DFT results

## aqueous [Ru(C3H5NO2S)(H2O)3]⁺, octahedral, doublet, ligand bound by 1 amine N, 1 carboxyl O and 1 thiol S; ligand, in any protonation state: L-cysteinate
B3LYP-D4/C-PCM with 12 explicit outer waters results
average Ru–O bond distance for coordinated carboxy groups: 2.064 Å
dav(Ru–N_amine): 2.080 Å
mean bond length from Ru to the ligand's thiol S: 2.244 Å
average Ru–O distance to the coordinated water molecules: 2.171 Å
total number of HBs donated to the outer solvating waters: 8
number of HOH···solute hydrogen bonds from the outer waters: 5

## aqueous [Ru(C2H3O2)(H2O)5]⁺ ion, octahedral, singlet, ligand bound by 1 carboxyl O; ligand, in any protonation state: acetate
B3LYP-D4/C-PCM with 12 explicit outer waters results
average Ru–O bond distance for coordinated carboxy groups: 2.104 Å
average Ru–O distance to the coordinated water molecules: 2.155 Å
total number of HBs donated to the outer solvating waters: 8
number of HOH···solute hydrogen bonds from the outer waters: 6